Calculations on AlCl3 adsorbate on non-crystalline HfO2 with an areal density of 6.7 OH groups per nm² (undissociated, 0.84 molecules/nm²) with r2SCAN+rVV10 (remark: one small patch, and a learned potential made the glass; a bond of the surface opens) yield a shortest bond from adsorbate Cl to surface Hf of 3.03 Å, a shortest bond from adsorbate Al to surface O of 1.75 Å, a shortest O-H···Cl hydrogen bond length, from surface H to acceptor Cl of 2.12 Å and a largest change in aluminum-chlorine bond length on adsorption of 0.109 Å.